Calculated properties

Q: What does rev-vdW-DF2 give for Cl diffusion along the coincidence interface of Cu(111) with two sheets of graphene (matched at 12:13 surface cells, rotated by 16.1°, graphene strained by -1.5% and -1.5%) (remark: the same calculation in r2SCAN missed its lab check; an idealized interface)?
A: The diffusion barrier of the Cl_CuV_Cu pair along [1̄01] is 0.71 eV, the diffusion barrier of the Cl_CuV_Cu pair along [12̄1] is 0.71 eV, the barrier to chlorine migration by an interstitial or interstitialcy mechanism along [1̄01] is 0.23 eV and the barrier to chlorine migration by an interstitial or interstitialcy mechanism along [12̄1] is 0.23 eV.